We ran LC-ωPBE-D3(BJ)/SMD//B3LYP-D4 with no outer waters on the aqueous conversion of [VO2(C4H4O6)(H2O)]⁻ (distorted trigonal bipyramidal, singlet, ligand bound by 1 alcohol O and 1 carboxyl O, protonated at alcohol O and carboxyl O) to [VO(C4H3O6)(OH)(H2O)]⁻ (octahedral, singlet, ligand bound by 1 alcohol O and 2 carboxyl O, protonated at alcohol O) (balanced by liquid water; ligand, in any protonation state: L-tartrate) (remark: not checked against measurements) and found that its standard Gibbs energy change at 25 °C is 16.0 kJ mol⁻¹.
When the aqueous conversion of [Sc(HO2)(H2O)5]²⁺ (distorted pentagonal bipyramidal, singlet, ligand bound by 1 O and 1 OH, protonated at coordinated O) to [Sc(HO2)(H2O)7]²⁺ (dodecahedral, singlet, ligand bound by 1 O, protonated at O) (balanced by liquid water; ligand, in any protonation state: peroxide) is calculated with r2SCAN-D4/SMD//B3LYP-D4 with no outer waters (remark: not checked against measurements), the standard Gibbs energy change at 25 °C is 39.1 kJ mol⁻¹.
When the aqueous conversion of [Zn(NO3)(H2O)5]⁺ (octahedral, singlet, ligand bound by 1 O) to [Zn(NO3)(H2O)4]⁺ (trigonal bipyramidal, singlet, ligand bound by 1 O) (balanced by liquid water; ligand, in any protonation state: nitrate) is calculated with LC-ωPBE-D3(BJ)/SMD//B3LYP-D4 with no outer waters (remark: not checked against measurements), the standard Gibbs energy change at 25 °C is 5.0 kJ mol⁻¹.
We ran LC-ωPBE-D3(BJ)/SMD//B3LYP-D4 with no outer waters on the aqueous conversion of [Hf(C4H4O6)(H2O)6]²⁺ (square antiprismatic, singlet, ligand bound by 1 alcohol O and 1 carboxyl O, protonated at alcohol O and carboxyl O) to [Hf(C4H5O6)(OH)(H2O)6]²⁺ (dodecahedral, singlet, ligand bound by 1 carboxyl O, protonated at alcohol O ×2 and carboxyl O) (balanced by liquid water; ligand, in any protonation state: L-tartrate) (remark: not checked against measurements) and found that its standard Gibbs energy change at 25 °C is 27.1 kJ mol⁻¹.